crystal, space group, case, method, remark, "effective diffusion activation energy, Re vacancy mechanism, c direction, 300 °C, including vacancy formation and migration [eV]"
intermetallic Al6Re, #63, "off-stoichiometric, +0.2 at.% Al", PBEsol + dilute-defect thermodynamics, the same calculation in r2SCAN missed its lab check on diffusion in compounds; a lower path may exist; may not be converged with the cell's size, 4.33